Simulation summary

DFT (PBEsol) gives Sc3GaAl4N8 in Cm (-1% biaxial strain in the (010) plane) (remark: doubtful) a hole mass (harmonic mean over directions) of 4.034 m_e.
r²SCAN+SOC gives tetragonal LuInSn2 in P4/nmm, No. 129 (shear strain of +1.5% between the [110] and [001] directions) a density of states within about 0.2 eV of the Fermi level of 0.390 states/eV per atom, an energy relative to the unstrained cell of 0.308 meV/atom and a shear stress of 0.263 GPa.
rigid-ion Morse (force field) gives tetragonal Sr2SiO4 in I4/mmm, No. 139 a bulk modulus of 132 GPa.
PBEsol+DMFT gives tetragonal KMnSb in P4/nmm, No. 129 a largest lasting moment of a d shell in the paramagnet of 4.666 μB and a largest instantaneous moment of a d shell of 4.703 μB.
N12 gives MgCd3STe3 in P3m1 a hole mass (harmonic mean over directions) of 0.250 m_e.
rVV10 gives tetragonal NbCoSe2 in P-4m2, No. 115 (under biaxial strain of +2.4% in the (001) plane) a density of states within about 0.2 eV of the Fermi level of 0.798 states/eV per atom, a mean Fermi velocity of 1.602 10⁵ m/s, a spin polarisation near the Fermi level of -0.55 %, a largest spin moment on one atom of 0.808 μB, a magnetocrystalline anisotropy per volume (positive for an easy axis) of -0.293 MJ/m³ and an orbital moment of the most magnetic element of 0.033 μB.
DFT (PBEsol) predicts that Al5N4P in I-4m2 has a density of states within about 0.2 eV of the Fermi level of 0.089 states/eV per atom.
r²SCAN+D3(BJ) gives orthorhombic C10H6As4O4 in Fmmm, No. 69 a lattice constant a of 6.511 Å, a lattice constant b of 11.88 Å, a lattice constant c of 18.25 Å, a density of 2.304 g/cm³, a mean distance to the nearest neighbour of 1.272 Å and a shortest distance from H to its first shell of neighbours of 0.974 Å.
PBE0 gives trigonal HfZr2S6 in P-31m, No. 162 a theoretical smallest direct gap of 3.125 eV.
PET-OMat-S (machine-learned potential) gives trigonal NbMoN2 in P-3m1, No. 164 (remark: without LO-TO splitting) a highest zone-center phonon frequency of 501 cm-1.
evGW@r²SCAN predicts that cation-ordered rock-salt Li3NbO4 has a theoretical smallest direct gap of 7.060 eV and a median energy of the optical transitions of 11.89 eV.
PET-OMAD-S (machine-learned potential) gives monoclinic ordered WGe0.5Si1.5 in Cm, No. 8 a shear modulus (Hill average) of 160.7 GPa, a Young's modulus (Hill average) of 383.2 GPa, a Poisson's ratio (Hill average) of 0.192, a longitudinal speed of sound in a polycrystal of 6.323 km/s, a transverse speed of sound in a polycrystal of 3.902 km/s and an elastic Debye temperature of 534.8 K.
PET-OMat-S (machine-learned potential) predicts that tetragonal AuHg2AlS4 in I-42m, No. 121 has a formation energy of -0.37 eV/atom.
rVV10 gives MnGeF4 in R-3m (remark: doubtful) a hole mass (harmonic mean over directions) of 3.543 m_e.
r²SCANh predicts that monoclinic La3NOS2 in C2/m, No. 12 has a theoretical band gap of 2.91 eV.
MS0 gives monoclinic Hf4Pt2In5 in P2/m, No. 10 (remark: doubtful: it includes the strain energy of another functional's geometry) a formation energy of -0.58 eV/atom.